Computed values

trigonal AlCoFe₂Ti₂ (P3m1) was studied in r2SCAN, where its magnetization M equals 0.00 μB/atom.
Within r2SCAN, monoclinic Ta₂BeBi₂O₉ (Cc) is found to have a shear modulus μ of 68 GPa and an elastic modulus of 171 GPa.